First-principles data

1. (1 0 0) ErCoGa5 surface (space group P4/mmm, no. 123), outermost layer half a plane of Ga, subsurface ErCoGa2: r2SCAN outer atoms move out from slab middle (Ga) -0.01 Å
2. (1 0 0) Ag2GeSeS2 surface (space group Cmc21, no. 36), outermost layer Ag, subsurface S: r2SCAN outer atoms move out from slab middle (Ag) -0.65 Å
3. (1 0 0) Co5Al6 surface (space group Immm, no. 71), outermost layer Co5Al6, subsurface Co5Al6: r2SCAN outer atoms move out from slab middle (Al) 0.04 Å, outer atoms move out from slab middle (Co) -0.04 Å
4. Tm6Ni2Ga (space group Immm), (101) surface, ending in half a plane of Ga over TmNi: r2SCAN outer atoms move out from slab middle (Ga) -0.47 Å
5. (1 2 1) orthorhombic Ca3AsN surface, outermost layer 4 Ca, subsurface Ca: r2SCAN outer atoms move out from slab middle (Ca) -0.37 Å
6. (1 0 3) TmPd2Si2 surface (space group I4/mmm, no. 139), outermost layer Pd, subsurface Si: r2SCAN outer atoms move out from slab middle (Pd) -0.27 Å
7. (1 1 0) zinc tin antimonide surface (space group I-42d, no. 122), outermost layer Sb, subsurface ZnSn: r²SCAN+rVV10 outer atoms move out from slab middle (Sb) 0.10 Å
8. (1 1 0) Ba(OH)2·H2O surface (space group Pmc21, no. 26), outermost layer O (out of OH), subsurface H (out of OH) and BaH: r²SCAN+rVV10 outer atoms move out from slab middle (O) -0.19 Å
9. (1 0 0) Ba5Bi2P surface (space group C2/c, no. 15), outermost layer half a plane of Ba, subsurface Ba and Bi: r²SCAN+rVV10 outer atoms move out from slab middle (Ba) 0.16 Å
10. BiAuCl6 (space group P-1), (101) surface, ending in Cl over Cl and 4 Cl: r²SCAN+rVV10 outer atoms move out from slab middle (Cl) 0.07 Å
11. (10-10) FeNb4S8 surface (space group P63/mmc, no. 194), outermost layer half a plane of Nb, subsurface 2 S, 2 S, FeNb2, 2 S, 2 S, 2 Nb and 2 S: r2SCAN outer atoms move out from slab middle (Nb) -0.29 Å
12. (2 0 -1) CaCrOTe2 surface (space group C2/m, no. 12), outermost layer half a plane of Cr, subsurface Te: r2SCAN outer atoms move out from slab middle (Cr) -1.50 Å
13. (1 0 -1) X1-LSO surface, outermost layer O, subsurface O, O and Lu: r2SCAN outer atoms move out from slab middle (O) -0.10 Å
14. Sr3RhTi2O9 (space group P-3m1), (0001) surface, ending in half a plane of Rh over SrO3: r2SCAN outer atoms move out from slab middle (Rh) -0.61 Å
15. TlBe2(BO3)F2 (space group R32), (10-14) surface, ending in O over Be: r2SCAN outer atoms move out from slab middle (O) -0.49 Å
16. Th5Bi3 (space group P63/mcm), (10-11) surface, ending in half a plane of Th over Bi, Th, ThBi, Th, Bi, 2 Th and Bi: r²SCAN+rVV10 outer atoms move out from slab middle (Th) -0.46 Å
17. (0 0 1) Bi2OS2 surface (space group P4/nmm, no. 129), outermost layer S, subsurface Bi: r²SCAN+rVV10 outer atoms move out from slab middle (S) -0.04 Å
18. (2 0 -1) Hf2Nb2C3 surface (space group C2/m, no. 12), outermost layer Hf, subsurface C: r2SCAN outer atoms move out from slab middle (Hf) -0.18 Å
19. (10-11) SrAg2Te2 surface (space group P-3m1, no. 164), outermost layer Ag, subsurface Te: r²SCAN+rVV10 outer atoms move out from slab middle (Ag) -1.13 Å
20. LaSi5 (space group C2/m), (010) surface, ending in LaSi5 over LaSi5: r2SCAN outer atoms move out from slab middle (La) -0.16 Å
21. (1 0 0) YCuAs2 surface (space group P4/nmm, no. 129), outermost layer YCuAs2, subsurface YCuAs2: r2SCAN outer atoms move out from slab middle (Y) -0.23 Å, outer atoms move out from slab middle (Cu) -0.36 Å
22. (1 0 0) EuDyCuS3 surface (space group Pnma, no. 62), outermost layer S, subsurface Dy and S: r2SCAN outer atoms move out from slab middle (S) -0.33 Å
23. (0 1 -1) SrCaCo(PO4)2 surface (space group P-1, no. 2), outermost layer 2 O, subsurface O: r²SCAN+U outer atoms move out from slab middle (O) -0.08 Å
24. Bi12GeO20 (space group I23), (110) surface, ending in half a plane of Bi over 3 O: r2SCAN outer atoms move out from slab middle (Bi) -0.30 Å
25. (1 0 1) Sc4Pt5In surface (space group P4/mmm, no. 123), outermost layer half a plane of PtIn, subsurface ScPt: r2SCAN outer atoms move out from slab middle (Pt) -0.21 Å, outer atoms move out from slab middle (In) 0.06 Å
26. (1 0 0) AuSn surface (space group Pnma, no. 62), outermost layer Au, subsurface Sn: r2SCAN outer atoms move out from slab middle (Au) -0.21 Å
27. (1 1 0) Pt4B3 surface (space group C2/c, no. 15), outermost layer B, subsurface Pt and Pt: r2SCAN outer atoms move out from slab middle (B) -0.49 Å
28. (10-11) Pt3B2 surface (space group R-3c, no. 167), outermost layer Pt, subsurface B: r2SCAN outer atoms move out from slab middle (Pt) -0.50 Å
29. (11-20) barium fluoride phosphate surface (space group P63/m, no. 176), outermost layer half a plane of Ba4F2, subsurface O: r2SCAN outer atoms move out from slab middle (F) -0.22 Å
30. TbCrO4 (space group I41/amd), (110) surface, ending in 2 O over TbCr, pattern: 2 of 2 that end so: r2SCAN outer atoms move out from slab middle (O) 0.04 Å
31. (1 1 0) L12 NbZn3 surface (space group Pm-3m, no. 221), outermost layer half a plane of Zn, subsurface NbZn: r2SCAN outer atoms move out from slab middle (Zn) -0.18 Å
32. (10-10) Zr5CoSb3 surface (space group P63/mcm, no. 193), outermost layer Sb, subsurface Zr: r2SCAN outer atoms move out from slab middle (Sb) 0.14 Å